Q: What does DFT-r2SCAN give for Fe2AsS3 in Pm, No. 6?
A: The elastic constant C46 is -5.9 GPa.

Q: What does DFT-r2SCAN give for MgAgAu in Imm2?
A: The elastic constant C11 is 95.3 GPa, the elastic constant C12 is 92.1 GPa, the elastic constant C13 is 79.5 GPa, the elastic constant C22 is 98.1 GPa, the elastic constant C23 is 90.5 GPa and the elastic constant C33 is 136 GPa.

Task: estimate the DFT-r2SCAN result for V4O5(AsO4)2 in P1.
Answer: elastic constant C44 70.5 GPa, elastic constant C55 65.0 GPa, elastic constant C66 81.9 GPa, elastic constant C14 2.7 GPa, elastic constant C15 4.5 GPa and elastic constant C16 -21.6 GPa

Q: What does DFT-r2SCAN give for La2NiGaSe5 in Cmc21, No. 36?
A: The elastic constant C44 is 19.2 GPa, the elastic constant C55 is 32.0 GPa and the elastic constant C66 is 37.7 GPa.